DFT results

formula  symmetry  system  theory  remark  result
Ru(acac)3* -> Ru(CH₃C(O)CHC(CH₂)O)(acac)2* + H* on Ru(10-15), Al precoverage 5.9 per nm²  -  1.69 nm² cell, acac: acetylacetonate  rev-vdW-DF2  this method missed its lab check on clean surfaces' barriers; it binds differently on the clean surface  ΔEa,app (covered − clean), with gas-phase reference states 2.35 eV
interstitial Ni in amorphous Y₂O₃  -  charge +1, Fermi level at the gap centre, ⟨lowest-energy site⟩ averaged over the simulation cells  PBEsol on r²SCAN geometries  not checked against measurements; a learned potential made the glass; the glass settled further in some cells  solution energy with bulk nickel as the reference state 1.15 eV; solution energy referenced to the isolated Ni atom -4.31 eV
θ-alumina  #12  complex formed by a N atom occupying an O lattice site and a Si atom occupying an Al lattice site, charge +1, spin 1/2, on the Al site with 4 O at a mean 1.77 Å and the O site with 3 Al at a mean 1.79 Å, about C1 symmetry, nucleus: Al with 3 O at 1.74 to 1.78 Å and 1 N at 1.86 Å, 1.86 Å from the atom with the most spin  DD-PBE0 on HSE06 geometries  -  quadrupole coupling constant CQ(²⁷Al) 7.00 MHz; net unpaired spin inside the atomic Voronoi polyhedron 0.001 electrons
Sr-doped polar orthorhombic Hf₀.₅Zr₀.₅O₂ (Pca2₁) with Sr on 3.12% of cation sites and charge-compensating vacancies on 1.56% of O sites  -  uniform cation-plane-crossing switching path through Pbcm (oxygen crosses), (111) film, ε_biax = 0%, one quasirandom Zr₁₆Hf₁₅SrO₆₃ cell  HSE06 on r²SCAN+rVV10 geometries  -  calculated band-gap energy (at the transition state) 4.99 eV